Computed values

crystal, space group, system, theory, remark, result
Ta4CN, C2/m, -, SevenNet-0 (machine-learned potential), -, compression modulus 252 GPa
ordered Na0.5Li1.5BeTe2, "Cm, monoclinic", -, HSE06, -, maximum phonon frequency at Γ (simulation cell) 456.3 cm^-1
BeZnSTe, "R3m, rhombohedral", uniaxially strained by +0.8% along [0001], LDA (VWN), -, computed band-gap energy 0.8 eV
TaV5Se4, Cmmm, -, HISS, doubtful: it includes the strain energy of another functional's geometry, energy relative to the composition-weighted average of Ta3Se2 and V3Se2 in their I4/mmm forms -3.462 meV atom⁻¹